First-principles data

formula, symmetry, system, theory, remark, result
TiWMoIr, F-43m, -, r²SCAN, -, λ_ep 0.759; 300 K electron mean free path 2.631 nm
Ag4Al, "C2/m, #12", with the lattice vectors of Ag4In, r²SCAN, -, λ_ep 0.448; 300 K electron mean free path 12.94 nm
BaAuSi, "Pmma, #51", with the lattice vectors of SrAuSi, GGA-PBEsol, -, λ_ep 0.369; 300 K electron mean free path 8.850 nm
Cu3Al5, "Fmm2, #42", -, r²SCAN, -, λ_ep 0.351; 300 K electron mean free path 14.46 nm
CrB-type HfAl, "Cmcm, #63", -, r²SCAN, -, λ_ep 0.424; 300 K electron mean free path 5.717 nm
CuAl, Pm, -, r²SCAN, -, λ_ep 0.299; 300 K electron mean free path 14.34 nm
ScHf2N, Cmmm, -, r²SCAN, -, λ_ep 0.416; 300 K electron mean free path 4.636 nm
TiRuPtCu, "Pmmm, #47", -, r²SCAN, -, λ_ep 0.540; 300 K electron mean free path 3.474 nm
Zr2CO, "Pmma, #51", with the lattice vectors of Zr2CN, r²SCAN, -, λ_ep 0.444; 300 K electron mean free path 6.754 nm
Ir2ZnAl, "Fm-3m, #225", -, r²SCAN, -, λ_ep 0.120; 300 K electron mean free path 41.08 nm
CoNiB2, "Amm2, #38", external pressure of 8 GPa, r²SCAN, -, λ_ep 0.343; 300 K electron mean free path 6.628 nm
Ir2PtCuAl4, "C222, #21", -, r²SCAN, -, λ_ep 0.236; 300 K electron mean free path 12.07 nm
Ti2InC MAX phase, -, +2.4% isotropic strain within the (10-10) plane, GGA-PBEsol, -, λ_ep 0.132; 300 K electron mean free path 16.84 nm
Nb3C, "Cmcm, #63", -, r²SCAN, -, λ_ep 0.485; 300 K electron mean free path 5.549 nm
NbTi3Si4, "Pm, #6", -, r²SCAN, -, λ_ep 0.353; 300 K electron mean free path 5.941 nm
La2Ir, "Pnnm, #58", -, r²SCAN, -, λ_ep 0.595; 300 K electron mean free path 3.342 nm
ordered Mo0.375W0.625, "C2, #5", -, r²SCAN, -, λ_ep 0.306; 300 K electron mean free path 16.11 nm
Nb2Ti2CN, "Pm, #6", with the lattice vectors of Hf2Ti2CN, GGA-PBEsol, -, λ_ep 0.426; 300 K electron mean free path 3.783 nm
Cu7Ge, Fm-3m, +2.25% shear strain between [110] and [001], r²SCAN, -, λ_ep 0.208; 300 K electron mean free path 19.22 nm
TaCo, "Cmcm, #63", -, r²SCAN, -, λ_ep 0.167; 300 K electron mean free path 13.85 nm
AgAlSn, F-43m, -, r²SCAN, doubtful: two programs disagree under PBEsol, λ_ep 0.717
MgZnGe, "F-43m, #216", -, r²SCAN, doubtful: two programs disagree under PBEsol, λ_ep 0.245
ZnZr3, "Pmmn, #59", with the lattice vectors of MgZr3, r²SCAN, -, λ_ep 0.771; 300 K electron mean free path 1.575 nm
TaW3Si8, Pmmm, -, r²SCAN, -, λ_ep 0.223; 300 K electron mean free path 12.04 nm
Mo3Sn, "Pm-3n, #223", with the lattice vectors of Mo3Al, r²SCAN, -, λ_ep 0.397; 300 K electron mean free path 7.591 nm
MoAl7, P2/m, -, GGA-PBEsol, doubtful, λ_ep 0.932
Ti6PtGa, Pm-3, -, r²SCAN, -, λ_ep 0.476; 300 K electron mean free path 2.305 nm
AlZn, Cm, -, r²SCAN, -, λ_ep 0.427; 300 K electron mean free path 16.82 nm
ZrVRu2, "Fm-3m, #225", -, r²SCAN, -, λ_ep 0.768; 300 K electron mean free path 2.273 nm
Sc6Sn2O, "Fm-3m, #225", -, r²SCAN, doubtful, λ_ep 1.015; 300 K electron mean free path 1.341 nm
NbLiCu4, F-43m, on the lattice of NbPdCu4, r²SCAN, -, λ_ep 0.577; 300 K electron mean free path 2.917 nm
AuPt3, "Pmmm, #47", with the lattice vectors of RhPt3, GGA-PBEsol, -, λ_ep 0.312; 300 K electron mean free path 9.253 nm